When Sr₃Cu₂Sb₄ (C2/m, No. 12) is calculated with r²SCAN+rVV10, the elastic constant (C11) is 63.1 GPa, the elastic constant (C12) is 33.3 GPa, the elastic constant (C13) is 21.3 GPa, the elastic constant (C22) is 116 GPa, the elastic constant (C23) is 36.8 GPa and the elastic constant (C33) is 62.6 GPa.

We ran DFT-r2SCAN on Cr2FeC2 (Cmcm) (remark: metallic, and in good metals electrons carry most of the heat) and found that its bulk over shear modulus is 1.59, its longitudinal sound speed is 7.35 km/s, its transverse sound speed is 4.30 km/s, its mean sound speed is 4.77 km/s, its Debye temperature is 682 K and its minimum lattice thermal conductivity is 2.1 W/(m K).